Nb2Pt3 [Fmmm, #69] / DFT-r2SCAN / calculated energy band gap 0.0 eV
chalcopyrite ZnSnN2 [I-42d], (110) surface, 5.0 Å film / DFT-r2SCAN / VBM depth below vacuum 5.4 eV
HfGeTe, (100) film, about 10 Å thick, with Pb for the outermost Ge / DFT-PBEsol / average distance from each atom to its closest neighbor 2.858 angstrom / thickness d from the bottommost to the topmost atom 8.553 angstrom / first-neighbor distance from a substitutional site to the film's host atoms 3.008 angstrom
Li2IrCl6 [R-3, #148] / rVV10 / magnetic moment 0.1 μB per atom